Calculated properties

With PET-MAD corrected by r2SCAN, by heating in classical dynamics, we obtain for K2Ta2WO9 (P31m) (temperature: 800) a first structural phase transition temperature (change in average-structure symmetry, MD with a DFT-corrected MLIP) of 325 K.